Calculated properties

PBEsol gives the (101) tetragonal La$_2$Te surface in I4/mmm, tetragonal a surface energy of 0.85 J/m2.
r2SCAN predicts that the (001) surface of Sc5O7 in C2/m has a surface energy of 1.18 J/m2.
r2SCAN+rVV10 predicts that the (10$\bar{1}$1) trigonal Ge$_2$Te$_3$ surface in P$\bar{3}$m1, trigonal has a surface energy of 0.42 J/m2.
r2SCAN predicts that the (10$\bar{1}$) monoclinic Pt$_6$Si$_5$ surface in P2$_1$/m, monoclinic has a surface energy of 1.67 J/m2.
r2SCAN predicts that the (10$\bar{1}$) triclinic Cu$_2$InAlSe$_2$S$_2$ surface in P1, triclinic has a surface energy of 0.50 J/m2.
r2SCAN predicts that the (71-1) surface of Zr5N2 in C2/c has a surface energy of 2.05 J/m2.
r2SCAN gives the (113) tetragonal Sc$_2$PdIn$_8$ surface in P4/mmm, tetragonal a surface energy of 0.64 J/m2.
r2SCAN gives the (10$\bar{1}$0) hexagonal Er$_6$MnTe$_2$ surface in P$\bar{6}$2m, hexagonal a surface energy of 0.72 J/m2.